CuAu-ordered InGaSb2 in P-4m2, +1.8% shear strain between [100] and [001]
functional: MACE-MPA-0 (machine-learned potential)
remark: without LO-TO splitting
top optical phonon: 193 cm⁻¹